Calculated properties

excess nitrogen atom in a-W₂N, average over simulation cells, zero-point energy not included | DFT (r2SCAN) (remark: not checked against measurements; the glass itself settled at a site, which makes this unsure; a learned potential made the glass) | solution energy E_sol at the lowest-energy site (per atom, referenced to N₂ gas) -1.40 eV
wurtzite gallium nitride, nearest-neighbor Hᵢ–P(N) pair, charge +1, atom: P with 4 Ga at 2.18 to 2.25 Å, part of the defect | HSE06 ΔSCF on r²SCAN geometries (remark: such values missed their lab check, which had only other elements) | P 2p core-level binding energy shift relative to substitutional P on the Ga site in charge state +2 -5.54 eV
TaAs (I41md), free-standing 1.28 nm diameter [110] nanowire, 36 atoms per repeat, as Ta18As18 | PBEsol on rescaled r²SCAN geometries (remark: partly reconstructed from the ideal cut) | density of states at the Fermi level 0.587 states/(eV atom)
LaIr3 (R-3m), r2SCAN structure | LAK | specific Sharvin conductance, (0001) plane 0.417 ×10¹⁵ S/m² | specific Sharvin conductance, (10-10) plane 0.423 ×10¹⁵ S/m² | specific Sharvin conductance, (11-20) plane 0.421 ×10¹⁵ S/m² | specific Sharvin conductance, (10-11) plane 0.425 ×10¹⁵ S/m²
monoclinic ZrO2 (P21/c), F on O's site next to interstitial F, in its lowest form at each charge | DFT (r2SCAN) (remark: not checked against measurements) | relaxation volume for q = -1, EF at the VBM 2.9 Å3 | V_rel (q = -1, EF = CBM) 2.8 Å3
gaseous GeMe(NH2)⁻, doublet, anion of: amido(methyl)germanium | ωB97X-D3(BJ) (remark: more diffuse functions might bind the anion more; the ion is at best metastable) | distance between Ge and C 2.044 Å | distance between Ge and N 1.954 Å | bond angle ∠(C–Ge–N) 93 degrees
Mo2N (I41/amd), Si migration by the interstitial mechanism | HSE06 on r²SCAN geometries (remark: not checked against measurements; the host's order may not be its lowest; the perfect host can distort, which makes this less sure; a lower, rearranged form of the interstitial may be missing; a lower, disordered structure isn't counted; a hybrid on so coarse a k-mesh is unreliable in a metal) | migration barrier within the (001) plane 1.69 eV
Si2CN4 (Aea2), interstitial F | DFT (r2SCAN) (remark: the guest may have taken a host atom's site) | shortest F–Si bond length, q = 0 1.59 Å
Al(N(CH₃)₃)* → Al* + N(CH₃)₃* on the Ru(0001) surface | optB88-vdW//rev-vdW-DF2 (remark: the same calculation in rev-vdW-DF2 missed its lab check) | forward barrier Ea,fwd, referenced to the adsorbed reactant 1.09 eV
HfO2/SiO2 on Si(110), Si dangling bond (backed by three Si, a centre of the Pb family) near the interface, 0.9 Å into the Si from interface 1, the upper (110) face of Si against SiO2, total charge 0, reaction: Si• + H2 → Si-H + H | HISS (remark: one path at one site in one model; the released atom ends up bonded, not free; the same calculation in HSE06 missed its lab check) | initial-state energy on the reaction path, measured from the bare neutral dangling bond and isolated H₂ 0.39 eV | transition-state energy relative to the isolated neutral dangling bond and gas-phase H₂ 1.75 eV | relative energy of the final state (zero: separated neutral dangling bond and H₂ gas molecule) 0.82 eV | ΔE(∞), reactants and products each at infinite separation 1.45 eV
4H-SiC (P63mc), W on Si's site, in its lowest form at each charge | DD-r²SCAN (remark: not checked against measurements) | trap level Et − Ev (+/2+) 1.12 eV | pressure coefficient of ε(+2/+1) − EV 6 meV/GPa | pressure dependence of the (+2/+1) level depth below EC, d(EC − ET)/dP -3 meV/GPa
gas-phase reaction ZrCpCl3 → ZrCl3 + Cp | a collision-limit estimate on CCSD(T)//PBE0-D3(BJ) (remark: not checked against measurements) | log10 of an upper bound on the high-pressure rate constant in s⁻¹ at 200 °C -25.6 | log10 of an upper bound on the high-pressure rate constant in s⁻¹ at 300 °C -17.6 | log10 of an upper bound on the high-pressure rate constant in s⁻¹ at 400 °C -11.9
tetragonal P42/nmc ZrO₂ with In and Ta substituting 3.12% and 3.12% of the cations, respectively, cell and ions relaxed to zero stress, single Zr₃₀InTaO₆₄ SQS cell | HSE06 on r²SCAN+rVV10 geometries (remark: the same calculation in r2SCAN+rVV10 missed its lab check) | ΔE relative to the polar Pca2_1 phase 33.5 meV per formula unit
a free-standing (100) film of 6 cation layers cut from polar orthorhombic (Pca21) Hf0.5Zr0.5O2, polar axis c, Hf and Zr in alternate planes, 2×1 cell, bare | HSE06 on r²SCAN+rVV10 geometries (remark: not checked against measurements; the k-mesh can miss a band edge) | electron affinity χ of the positively poled surface, referenced to the bulk conduction band minimum 2.91 eV | bulk-referenced electron affinity (negative polarization face) 3.68 eV
gas-phase reaction MoOCl4 + SiH(OSiH3)3 → MoH(OSi(OSiH3)3)Cl4, second reactant: a molecular model of a hydride; surface modeled: silica | ωB97X-V (remark: a species has a lower, rearranged form) | Si–H distance in the product (broken bond) 4.46 Å | Mayer bond order between the formerly bonded Si and H atoms in the product 0.00 | Mo–H internuclear separation for the product's new bond 1.63 Å | MBO of the newly formed Mo–H bond in the product 0.87 | Si–O internuclear separation for the product's new bond 1.68 Å | MBO of the newly formed Si–O bond in the product 0.92
carbon (Fd-3m, no. 227), C PKA, struck atom bonded to 4 C, 39.1 eV transferred, single event, 184 atoms per cell, 0 K, initial momentum along [-1 -0.52 -0.09], 43° off the direction to a bonded atom, C lying 2.4 Å downrange at a lateral offset of 0.8 Å | RPBE on r²SCAN geometries (remark: not checked against measurements) | E_stored (relaxed defect configuration) 11.40 eV